## Co₂Rb₃O₅ (Ama2)
r²SCAN+U results
density: 3.80 g/cm³

## cubic SnK₂Cl₆
r²SCAN+rVV10 results
density: 2.82 g/cm³
energy above competing phases: 6 meV/atom
cohesive energy: 3.25 eV/atom
observed: density = 2.71 g/cm³ (cubic)

## Ni₂Zr₂Mg (P4/mbm)
r2SCAN meta-GGA results
density: 6.30 g/cm³
energy above competing phases: -6 meV/atom
cohesive energy: 4.85 eV/atom
states at Fermi level: 0.64 per eV per atom

## Sr2Fe2O5 (Ima2)
r²SCAN+U results
density: 4.98 g/cm³

## VO₂ (Pca2₁)
r²SCAN+U results
density: 4.69 g/cm³
energy above competing phases: -16 meV/atom
observed: VO2 (P21/c): density = 4.65 g/cm³

## YbAs₂ (Cmcm)
r2SCAN meta-GGA results
density: 8.50 g/cm³
energy above competing phases: 15 meV/atom
cohesive energy: 3.51 eV/atom
states at Fermi level: 0.54 per eV per atom

## CuNaRb₂Cl₄ (Fddd)
DFT (PBE) results
density: 2.63 g/cm³
energy above competing phases: 103 meV/atom
cohesive energy: 2.96 eV/atom

## Eu2(BO3)Cl (P-3m1)
DFT (PBE) results
density: 5.47 g/cm³
energy above competing phases: 28 meV/atom
cohesive energy: 5.71 eV/atom
states at Fermi level: 0.08 per eV per atom

## Mn₅Li₁₁SbO₁₈ (Fdd2)
r²SCAN+U results
density: 4.14 g/cm³
energy above competing phases: 23 meV/atom

## Pd₆ScCaGe (P2₁/m)
r2SCAN meta-GGA results
density: 8.52 g/cm³
cohesive energy: 4.60 eV/atom
states at Fermi level: 0.276 per eV per atom

## TiCoAs₂O₆ (P4₂/n)
r²SCAN+U results
density: 3.39 g/cm³
energy above competing phases: 87 meV/atom

## La₂CTe (R3̄m)
r²SCAN+rVV10 results
density: 6.44 g/cm³
cohesive energy: 5.66 eV/atom

## VTlCl₃ (P6₃/mmc)
r²SCAN+rVV10 results
density: 5.00 g/cm³
energy above competing phases: -27 meV/atom
cohesive energy: 3.82 eV/atom

## HgCl₂ (Pnma)
r²SCAN+rVV10 results
density: 5.70 g/cm³
energy above competing phases: -100 meV/atom
cohesive energy: 1.97 eV/atom
observed: density = 5.45 g/cm³ (293 K), cohesive energy = 529 kJ/mol (enthalpy of atomisation at 298 K)

## CuSr₅F₁₂ (Cmm2)
r2SCAN meta-GGA results
density: 4.16 g/cm³
energy above competing phases: 68 meV/atom
cohesive energy: 5.08 eV/atom

## MgLiSbO₄ (Imma)
r2SCAN meta-GGA results
density: 4.54 g/cm³
energy above competing phases: 17 meV/atom
cohesive energy: 4.62 eV/atom